According to HSE06@PBE, GaAlAs2 (space group P3m1) (+1% biaxial strain in the (0001) plane) has a calculated E_gap of 1.28 eV.
At the DFT (PBE) level, Br2Cs4F3Rb (space group P4/mmm) shows a ΔE_f of -2.21 eV/atom.